Simulation summary

Ta₂HfS₄Te₂ (P3m1) was studied in r2SCAN+D3(BJ), where its E_f equals -0.99 eV per atom.

ilmenite magnesium metastannate was studied in SevenNet-0 (machine-learned potential), where its E_f equals -2.12 eV per atom.

Within SevenNet-0 (machine-learned potential), Pb₂ZnSnS₄ (Pmm2) is found to have an E_f of -0.46 eV per atom.

Within WC, CoPS (P213) is found to have an E_f of -0.71 eV per atom.

Within MACE-MPA-0 (machine-learned potential), Ba₂Cu₂ZnO₂S₂ (I4/mmm) is found to have an E_f of -1.42 eV per atom.

ZnAc₂O₄ (I4/mmm) was studied in DFT-r2SCAN, where its E_f equals -3.06 eV per atom.

Within DFT-PBEsol, TaTiSn2Se8 (C2/m) is found to have an E_f of -0.61 eV per atom.

Ti₄NbMoNi₂ (P4/mmm) was studied in r2SCAN+rVV10, where its E_f equals -0.20 eV per atom.

WMnSe₄ (C2/m) was studied in r2SCAN+rVV10 (remark: doubtful: it includes the strain energy of another functional's geometry), where its E_f equals -0.44 eV per atom.

Zn₂CdO₃ (Cmc2₁) was studied in SevenNet-0+D3(BJ) (machine-learned potential), where its E_f equals -1.34 eV per atom.

Within DFT-r2SCAN, ordered FeCo₂Al₀.₅In₀.₅ (P4/nmm) is found to have an E_f of -0.19 eV per atom.

Within PET-OMat-S (machine-learned potential), NbLi₇ (Fm-3m) is found to have an E_f of 0.33 eV per atom.

Within DFT-r2SCAN, NbMoWPt2Si6 (P1) (P1 order with 100% unlike pairs) is found to have an E_f of -0.28 eV per atom.

ScPt₂Cd (Fm-3m) was studied in WC (remark: doubtful: it includes the strain energy of another functional's geometry), where its E_f equals -0.83 eV per atom.

Within r2SCAN+SOC, MgPt₅Pd₂ (I4/mmm) (remark: doubtful: it includes the strain energy of another functional's geometry) is found to have an E_f of -0.33 eV per atom.

Within rev-vdW-DF2, In2SeS (P21/m) is found to have an E_f of -0.53 eV per atom.

Ta₂WSi₂C₅ (P3m1) was studied in DFT-HSE06 (remark: doubtful: it includes the strain energy of another functional's geometry), where its E_f equals 0.15 eV per atom.

Ta₂TiSiC₄ (P3m1) was studied in DFT-PBEsol, where its E_f equals -0.03 eV per atom.

Within rVV10+SOC, barium disilicide (P6/mmm) is found to have an E_f of -0.32 eV per atom. In the lab, BaSi2 (Pnma) shows a formation enthalpy of -36.6 kcal/mol (298 K).

Within DFT-r2SCAN, Rb₂LaLuTe₄ (P2/m) is found to have an E_f of -1.66 eV per atom.

Within rev-vdW-DF2, Ta₂NbWSe₈ (Pmm2) is found to have an E_f of -0.75 eV per atom.

Nb₃Co₄Al (P4/mmm) was studied in SCAN (remark: doubtful: it includes the strain energy of another functional's geometry), where its E_f equals -0.20 eV per atom.

In₇P₄As₃ (R3m) (R3m order with 29% unlike pairs) was studied in DFT-HSE06, where its E_f equals -0.34 eV per atom.

Sc4PtInAlGa (R3m) was studied in MS-PBEl (remark: doubtful: it includes the strain energy of another functional's geometry), where its E_f equals -0.69 eV per atom.